First-principles data

* rhombohedral InBi₂Te₄ (space group R3m, No. 160), 10% unlike-species pairs, R3m ordering: rev-vdW-DF2 ΔE relative to the R3̄m ordered structure (40% unlike pairs) 15.76 meV/atom
* orthorhombic MnIrZn₄ (space group Immm, No. 71): HSE (remark: not the ground state) mean atomic volume 14 A^3/atom
* trigonal ScHfTaO₆ (space group P3̄1c, No. 163), biaxial ε_∥ = -0.75%, (0001) plane: r²SCAN mean atomic volume 12 A^3/atom
* rhombohedral Li₂CaAg₂P₂ (space group R3̄m, No. 166), biaxial ε_∥ = -0.8%, (101̄0) plane: PET-MAD-S 1.6 (machine-learned potential) total energy per atom referenced to zero strain 0.818 meV/atom, average in-plane stress (tensile positive) -0.920 GPa
* Co3NiCu2 (space group P4mm): LDA density of states within about 0.2 eV of the Fermi energy 1.015 states/eV per atom, spin polarization ratio near the Fermi energy -62.81 %, largest atomic spin magnetic moment 1.535 μ_B
* In2Ga2ZnCuO8 (space group Pm), +2% uniaxial strain along [010]: PBEsol+DMFT max. long-lived d moment (PM state) 0.927 μ_B, largest instantaneous d-shell magnetic moment 0.967 μ_B
* rhombohedral TlSbF₆ (space group R3̄, No. 148): r²SCAN directional harmonic mean hole mass ⟨1/m_h*⟩⁻¹ 3.633 mₑ, shear modulus (VRH average) 9.77 GPa, E_VRH 25.52 GPa, energy per atom referenced to the R3̄m structure -5.61 meV/atom, longitudinal sound velocity v_l (polycrystalline) 2.461 km/s
* orthorhombic MgAg₃ (space group Pmmn, No. 59): EAM (force field) compression modulus 86 GPa
* monoclinic KHgTe (space group C2/m, No. 12): GGA-PBEsol calculated density 5.849 g/cc, mean distance to the closest neighbouring atom 3.044 angstrom, unit-cell parameter a 11.83 angstrom, lattice constant b 4.745 angstrom, c 7.551 angstrom, interaxial angle β in the conventional cell 100.3 °
* FeCo3Ge (space group Cmcm), at 2 GPa: r²SCAN density of states within about 0.2 eV of the Fermi energy 0.527 states/eV per atom, spin polarization ratio near the Fermi energy -37.68 %, largest atomic spin magnetic moment 3.038 μ_B
* monoclinic Zr₃In₂S₆ (space group C2/m, No. 12): AM05 density of states within about 0.4 eV of the Fermi energy 0.401 states/eV per atom
* monoclinic Bi₂RuTiO₆ (space group C2/m, No. 12), at 4 GPa: r²SCAN mean atomic volume 12 A^3/atom
* monoclinic Co₂PdNi₆ (space group C2/m, No. 12): r²SCAN formation energy 0.0 eV atom⁻¹
* rhombohedral ZnSc₂SnO₆ (space group R3, No. 146): LDA computed E_g^dir 3.100 eV
* monoclinic Si₂H₇NS (space group Cc, No. 9), biaxial ε_∥ = +0.75%, (001) plane: LDA (remark: doubtful) directional harmonic mean hole mass ⟨1/m_h*⟩⁻¹ 1.708 mₑ
* trigonal CsKTeSe (space group P3m1, No. 156), +1.2% axial strain in the [112̄0] direction: HSE computed E_g^dir 1.806 eV, directional harmonic mean hole mass ⟨1/m_h*⟩⁻¹ 1.816 mₑ, total energy per atom referenced to zero strain -0.536 meV/atom, uniaxial stress (tension positive) 0.193 GPa
* orthorhombic ScSeCl (space group Pmmn, No. 59), in the unit cell of ScSCl: HSE06+D3 computed band gap 2.1 eV
* tetragonal Ca₃Sc₂O₆ (space group I4/mmm, No. 139): LDA (remark: doubtful: it includes the strain energy of another functional's geometry) formation energy -3.4 eV atom⁻¹
* SiO2 (space group Pnma): GGA-PBEsol calculated density 2.827 g/cc, mean distance to the closest neighbouring atom 1.656 angstrom, unit-cell parameter a 5.247 angstrom, lattice constant b 3.540 angstrom, c 7.601 angstrom, mean Si-site bond distance (CN = 5) 1.720 angstrom; vs observed: SiO2 (amorphous, fused quartz glass): density 2.2 g/cm³ (293 K)
* tetragonal TiNi₅Cu₂ (space group I4/mmm, No. 139): LDA (remark: doubtful: the average over energy may be far from the value at the Fermi level itself, and can even change the other way) density of states within about 0.2 eV of the Fermi energy 0.669 states/eV per atom
* Ge2Pb7C3 (space group Cm): r²SCAN+rVV10 (remark: doubtful: it includes the strain energy of another functional's geometry) formation energy 0.7 eV atom⁻¹
* TiZr6Bi (space group R-3): HSEsol computed band gap 0.0 eV
* tetragonal Cs₅AuO₂S (space group P4/mmm, No. 123): HSE computed band gap 2.3 eV
* Si3TeO8 (space group C2): r²SCAN (remark: doubtful) directional harmonic mean hole mass ⟨1/m_h*⟩⁻¹ 2.655 mₑ